HfO2 in Pca21, Ti on Hf's site next to a vacancy of O, charge -2, spin 1, on the O site with 4 Hf at a mean 2.18 Å, about C1 symmetry, nucleus: Hf with 7 O at 2.05 to 2.23 Å, 3.5 Å from the atom with the most spin | HSE06 hybrid DFT (remark: hardly checked against measurements for such a metal; the electron may be partly the host's own; the isotropic part lacks core polarization) | isotropic ¹⁷⁷Hf hyperfine coupling a: 5.01 MHz | axial ¹⁷⁷Hf hyperfine coupling b (A∥ = a + 2b): -0.15 MHz